bismuth tellurium chloride (P63mc), 2D sheet, thickness of 4 layers by PBE+D3(BJ) → cleavage energy 0.42 J m⁻²
vacancy-ordered double perovskite Rb2TeCl6 (Fm-3m), (111) surface, 6.1 Å film by SevenNet-l3i5 (machine-learned potential) → surface energy 0.03 J m⁻²